Simulation summary

r²SCAN predicts that Ti3SiC2 on CdSe(0001) has an interfacial energy of -1.13 J m-2.
r²SCAN gives the gallium/gallium antimonide (110) interface an interfacial energy of 0.57 J m-2.
r²SCAN predicts that the Er3Si5/silicon(110) interface, with interfacial La has an interfacial energy of -0.15 J m-2.
r²SCAN predicts that the V3Pd/SiGe(100) interface has an interfacial energy of 0.39 J m-2.
r²SCAN gives the ruthenium diboride/aluminum nitride (10-10) interface an interfacial energy of 2.54 J m-2.
r²SCAN gives the IrSn/boron arsenide (110) interface an interfacial energy of 1.15 J m-2.
r²SCAN gives HfSi on Si(001), with segregated P an interfacial energy of 1.56 J m-2.
r²SCAN gives Rh2Ge on AlGaN2(0001) an interfacial energy of 1.82 J m-2.
r²SCAN predicts that the Hf2Ga/β-Ga2O3(100) interface has an interfacial energy of -2.22 J m-2.
r²SCAN gives the molybdenum disilicide/silicon(110) interface, with interfacial Mg an interfacial energy of 1.65 J m-2.
r²SCAN gives TaC on O-terminated diamond(111) an interfacial energy of -4.59 J m-2.
r²SCAN predicts that the LaPd3/silicon(100) interface has an interfacial energy of -0.45 J m-2.
r²SCAN gives the YIn/zinc oxide (10-10) interface an interfacial energy of -2.49 J m-2.
r²SCAN predicts that the RhPb2/AlGaN2(000-1) interface has an interfacial energy of 1.18 J m-2.
r²SCAN predicts that Cr3Ga on 6H-SiC(0001) has an interfacial energy of 2.35 J m-2.
r²SCAN gives the HfNi2Ga/SiGe(110) interface an interfacial energy of 0.49 J m-2.
r²SCAN predicts that Sc on InAlAs2(001) has an interfacial energy of -2.24 J m-2.
r²SCAN gives the diruthenium phosphide/6H-SiC(0001) interface an interfacial energy of 1.16 J m-2.
r²SCAN predicts that the YGe/3C-SiC(100) interface has an interfacial energy of 1.44 J m-2.
r²SCAN predicts that the yttrium monosilicide/silicon(110) interface, with interfacial In has an interfacial energy of 0.93 J m-2.
r²SCAN predicts that the cobalt monosilicide/aluminum antimonide (001) interface has an interfacial energy of 1.29 J m-2.
r²SCAN predicts that the Zr2Ni/CdZnTe2(110) interface has an interfacial energy of 0.20 J m-2.
r²SCAN gives TiC on c-BN(001) an interfacial energy of 2.26 J m-2.
r²SCAN predicts that TaSi2 on Si(001), with segregated Ge has an interfacial energy of 1.56 J m-2.
r²SCAN gives the VSn2/aluminum nitride (0001) interface an interfacial energy of 1.82 J m-2.
r²SCAN gives PtGa2 on 6H-SiC(0001) an interfacial energy of 1.68 J m-2.
r²SCAN predicts that the nickel disilicide/silicon(100) interface, with interfacial C has an interfacial energy of 0.93 J m-2.
r²SCAN predicts that K on 6H-SiC(000-1) has an interfacial energy of 2.49 J m-2.
r²SCAN predicts that the TiIr/F-terminated diamond(110) interface has an interfacial energy of -3.78 J m-2.
r²SCAN gives the trimolybdenum phosphide/F-terminated diamond(100) interface an interfacial energy of -2.13 J m-2.
r²SCAN predicts that the ruthenium aluminide/cadmium selenide (000-1) interface has an interfacial energy of 0.94 J m-2.
r²SCAN gives the tungsten mononitride/aluminum nitride (0001) interface an interfacial energy of 0.15 J m-2.